DFT results

| crystal | space group | case | theory | remark | result | expt. |
|---|---|---|---|---|---|---|
| Al$_{2}$In$_{2}$As$_{3}$Sb | Amm2 | - | HSE06 | - | calculated maximum gap around the Fermi energy 0.670 eV; calculated HOMO-LUMO energy gap ΔE$_{HL}$ 0.670 eV | - |
| vanadium monoselenide | Cmcm | molybdenum atom occupying a vanadium lattice site (Mo$_{\mathrm{V}}$), 1/16 substitution | HSE12 | doubtful | calculated maximum gap around the Fermi energy 1.829 eV | - |
| cubic barium zirconate | - | bismuth atom occupying a barium lattice site (Bi$_{\mathrm{Ba}}$), 1/8 substitution | HSE06 | doubtful: the run may have ended in a false, metastable or unconverged electronic or spin state | calculated maximum gap around the Fermi energy 4.728 eV; calculated HOMO-LUMO energy gap ΔE$_{HL}$ 0.000 eV; M$_{tot}$ per cell 0.000 Bohr magnetons; largest single-site spin moment (m$_{max}$) 0.000 Bohr magnetons | undoped BaZrO3 (cubic perovskite, Pm-3m): band gap = 5.33 eV |
| AgNCO | P2$_{1}$/m | selenium atom occupying an oxygen lattice site (Se$_{\mathrm{O}}$), 1/8 substitution | LDA | - | calculated maximum gap around the Fermi energy 2.420 eV; calculated HOMO-LUMO energy gap ΔE$_{HL}$ 2.420 eV | - |
| Bi$_{3}$Sc$_{2}$SbTe$_{9}$ | P1 | neutral vacant bismuth site (Vac$_{\mathrm{Bi}}$) (site 3 of 3), supercell of 30 atoms | r²SCAN+D3(BJ) | doubtful: the moment doesn't fit the electron count, so bands are partly filled on this k-mesh | calculated maximum gap around the Fermi energy 1.106 eV; calculated HOMO-LUMO energy gap ΔE$_{HL}$ 0.000 eV | - |
| GaAl3As4 | R3m | - | MN12-SX | - | calculated maximum gap around the Fermi energy 1.969 eV; calculated HOMO-LUMO energy gap ΔE$_{HL}$ 1.969 eV | Ga0.25Al0.75As (alloy, F-43m): band gap = 2.0 eV (300 K, indirect, Schottky barrier photoresponse) |
| Ra2YOsO6 | Fm-3m | Ba substituting for Ra, 1 in 8 | HSE06 | not the ground state | calculated maximum gap around the Fermi energy 1.807 eV; calculated HOMO-LUMO energy gap ΔE$_{HL}$ 1.807 eV; M$_{tot}$ per cell 12 Bohr magnetons; largest single-site spin moment (m$_{max}$) 2.181 Bohr magnetons | - |
| Al$_{2}$CaSiO$_{6}$ | Cc | germanium atom occupying an aluminum lattice site (Ge$_{\mathrm{Al}}$) (4-fold site), 1/8 substitution | r²SCAN0 | - | calculated maximum gap around the Fermi energy 3.640 eV; calculated HOMO-LUMO energy gap ΔE$_{HL}$ 3.153 eV; M$_{tot}$ per cell 1 Bohr magnetons; largest single-site spin moment (m$_{max}$) 0.167 Bohr magnetons | - |
| ZrHfSrBaO$_{6}$ | P2$_{1}$ | rubidium atom occupying a barium lattice site (Rb$_{\mathrm{Ba}}$), 1/4 substitution | PBEsol | - | calculated maximum gap around the Fermi energy 3.709 eV; calculated HOMO-LUMO energy gap ΔE$_{HL}$ 0.000 eV | - |
| Zn$_{3}$CdMg$_{3}$O$_{7}$ | Cm | neutral vacant zinc site (Vac$_{\mathrm{Zn}}$) (site 3 of 3), supercell of 28 atoms | TASK | - | calculated maximum gap around the Fermi energy 2.438 eV; calculated HOMO-LUMO energy gap ΔE$_{HL}$ 0.000 eV | - |
| BiMgRbCl$_{6}$ | P312 | neutral argon interstitial (Ar$_{\mathrm{i}}$), supercell of 27 atoms | r²SCANh | - | calculated maximum gap around the Fermi energy 4.777 eV; calculated HOMO-LUMO energy gap ΔE$_{HL}$ 4.777 eV | - |
| BaCaSn2O6 | Pmn21 | S substituting for O (site 1 of 4), 1 in 24 | RS-DDH | - | calculated maximum gap around the Fermi energy 2.977 eV; calculated HOMO-LUMO energy gap ΔE$_{HL}$ 2.977 eV | - |